1. TiRhCo2 [I4/mmm], at 4.5 GPa: r²SCAN+SOC density of states within about 0.2 eV of the Fermi energy 1.043 states/eV per atom
2. Mo₂Cu [I4/mmm], using the Mo₂Al cell parameters: HSE06 density of states within about 0.2 eV of the Fermi energy 0.720 states/eV per atom, ⟨v_F⟩ 4.434 10⁵ m/s